DFT results

amorphous Si90H10 at 2.382 g/cm³ was studied in r2SCAN+rVV10 (remark: a learned potential made the glass), where its Young's modulus of elasticity equals 115.617 GPa, its mean bond distance equals 2.339 Å, its formation energy E_f equals 0.272 eV atom⁻¹ and its hydrostatic pressure equals 3.137 GPa.